First-principles data

uncovered (100) face of Si0.5Ge0.5, reconstructed into asymmetric dimers with primitive (2×2) periodicity, Pt atom (in C8H13Pt; bonded to 3 C, and to Ge of the surface) of reacted Pt(MeCp)Me3 (split into C8H13Pt (on Ge and Si) and CH3 (on Si)), adsorbed at an areal density of 0.82/nm² / r2SCAN on r2SCAN+rVV10 geometries (remark: one random arrangement of the alloy; other products may be lower; less sure, as electrons probably drifted into a level that the hole pulls down) / Bader charge of Pt (with the core hole, counting its charge) 0.21 e / adsorbate's gain of Bader electrons with the core hole (which overstates the charge transfer) 0.50
bare rutile TiO2(110), ordered monolayer of the thiol C11H24OS (R-SH → RS* + H*, R = 11-hydroxyundecyl, H* on a surface anion), 5.23 molecules per nm², 2 per cell / BEEF-vdW on rev-vdW-DF2 geometries (remark: this kind of calculation missed its lab check; sensitive to the slab's thickness; such changes were mostly too negative; not every molecule is bonded to the surface; protons moved, so the layer isn't quite the equation's product) / change in work function on coating (the step in the vacuum level, with no band bending) 0.95 eV
titanium monosilicide [Pnma, no. 62], dissolved Be, chemical-potential range limited by precipitation of the pure elements or by vacancies forming spontaneously, without other compounds as competing phases / RPBE on r2SCAN geometries (remark: the same calculation in r2SCAN missed its lab check) / equilibrium activation energy of diffusion by Si vacancies, from its most stable site (Ti-rich) 3.71 eV / equilibrium activation energy of diffusion by Si vacancies, from its most stable site (Si-rich) 5.19 eV
α-cristobalite SiO2(101) with 4.9 single silanols per nm², band of the Si-O stretch of OH bonded to Hf and Si (one mode per cell) at the reacting site before the step O-HfCl3* + Me2NNH2 → O-HfCl2(NHNMe2)* + HCl (earlier: HfCl4 binds at O-H and loses Cl as HCl), 1.6 nm² cell / r2SCAN+rVV10 (remark: not checked against measurements; less sure, as it couples to atoms that were held) / infrared intensity (per cell, field normal to the surface) 28 km/mol
hexagonal MoS2 (2H, P63/mmc) with 6.25% F occupancy of the S site (2.3×10²¹ F atoms/cm³), bulk, supercell with neutral dopants, fixed undoped r2SCAN+rVV10 lattice, Wyckoff site symmetry m, spin-orbit coupling omitted / HSE06 on r2SCAN+rVV10 geometries (remark: not checked against measurements; another form is close in energy, and other methods may prefer it; other states lie between the host-like edges) / computed change in the band gap on doping (between the host-like band edges) 0.066 eV / computed gap between the doped cell's filled and empty bands (at the sampled k-points) 1.124 eV
gas-phase dissociation SbCl3(NMe3) → SbCl3 + NMe3 / CCSD(T)//ωB97X-D3(BJ) (remark: not checked against measurements) / bond dissociation energy at 0 K 0.64 eV
gallium nitride, complex formed by a beryllium interstitial defect and phosphorus incorporated on the nitrogen sublattice, charge +2, atom: P with 4 Ga at 2.20 to 2.23 Å, part of the defect / r2SCAN ΔSCF (remark: such values missed their lab check, which had only other elements) / core-level P 2p binding-energy shift (relative to P on Ga's site at charge +2) -5.32 eV / initial-state part of the P 2p shift (relative to P on Ga's site at charge +2) -4.82 eV / final-state (screening) part of the P 2p shift (relative to P on Ga's site at charge +2) -0.50 eV
ferroelectric orthorhombic hafnium oxide, complex formed by tantalum incorporated on the hafnium sublattice and magnesium incorporated on the hafnium sublattice, charge 0, spin 1/2, about C1 symmetry, nucleus: O with 2 Hf at 1.99 to 2.08 Å and 1 Mg at 2.14 Å, 2.66 Å from the atom with the most spin / PBEsol on HSE06 geometries (remark: this charge is never the stable one; the electron may be partly the host's own) / isotropic ¹⁷O hyperfine coupling a -5.50 MHz / axial ¹⁷O hyperfine coupling b (A∥ = a + 2b) -14.6 MHz / quadrupole coupling eQVzz/h of ¹⁷O -0.31 MHz / net spin on the atom (in its Voronoi cell) 0.094 electrons
crystalline InGaZnO4 (R3m) at a substitutional Mn doping level of 1.4×10²¹/cm³ (In-site fraction 11.1%), ordered uncharged dopants in a crystal with separate gallium and zinc layers, r2SCAN-optimized lattice of the undoped material, spin-orbit effects ignored / DFT-r2SCAN (remark: not checked against measurements; one dopant per cell can't show mixed charge states) / number of free carriers per dopant in the host's bands 0.00
tungsten (110) (clean starting surface, added fluorine coverage 4.7 nm⁻²), recoil ejection of F from the surface, F sitting 0.12 Å below the top atom, 3-fold coordinated to substrate W, kicked straight out along the normal, lateral cell area 0.85 nm², 0 K / PBEsol on r2SCAN geometries (remark: the same calculation in r2SCAN missed its lab check on differences between elements' cohesive energies) / frozen-atom removal energy (to take neutral F far away with every atom frozen) 5.49 eV
HfSiO4 [I41/amd], Zn on Hf's site, net spin 2 μB at charge +2 and 1 μB at charge +1 / HISS (remark: the same atoms are lower as another defect; from an extrapolated curve; such barriers missed their lab check, and real ones can be far lower) / Marcus capture barrier (hole capture at charge +1) 0.13 eV
amorphous gallium zinc oxide with an atomic Ga:Zn ratio of 2:1, Ga atom (bonded to 4 O; 2.42 Å from the defect) at interstitial H (charge -1; as a hydroxyl; nearest metals Ga at 2.4 Å, Ga at 2.4 Å, Ga at 2.6 Å, Ga at 2.9 Å and Ga at 3.0 Å) / HSE06 on r2SCAN geometries (remark: such values missed their lab check; a learned potential made the glass; metals trap two of the electrons; includes a lasting rearrangement of the glass) / quadrupole coupling C_Q of ⁷¹Ga 14.5 MHz
ScF3(100) at its fivefold site, reaction Sc* + 3 F* + 3 CH3SH(g) → Sc vacancy + Sc(SCH3)3(g) + 3 HF(g) at a top Sc atom (originally bonded to 5 F), surface unit cell of 1.62 nm² / RPBE//r2SCAN+rVV10 (remark: r2SCAN+rVV10 missed its lab check on which materials etch; includes a rearrangement of the surface; the vacancy's form may be peculiar to r2SCAN+rVV10) / overall reaction energy per atom removed 7.69 eV
polar Pca2₁ Hf0.5Zr0.5O2 containing Ba on 3.12% of cation sites together with compensating O-site vacancies on 1.56% of O sites, film constrained in plane to the (001) net of the polar phase, biaxially strained by +3%, own lowest-energy orientation, alloy modeled by one Zr16Hf15BaO63 SQS / DFT (LDA) (remark: not checked against measurements) / energy relative to the polar Pca21 film -25.7 meV per formula unit
BF3 adsorbed on bare Al(111), coverage 0.91 per nm², intact / r2SCAN+rVV10 / deformation energy of the surface 0.00 eV / deformation energy of the adsorbate 0.00 eV / interaction energy of the deformed adsorbate and surface -0.21 eV / nonlocal dispersion term of the adsorption energy -0.11 eV / zero-point energy change on adsorption 0.00 eV / highest harmonic wavenumber of the adsorbate 1439 cm-1
gas-phase reaction AlBr3(py) → AlBr3 + pyridine, py: pyridine / a collision-limit estimate on r2SCAN-D4//PBE0-D3(BJ) (remark: not checked against measurements) / log10 of an upper bound on the high-pressure rate constant in s⁻¹ (200 °C) 0.4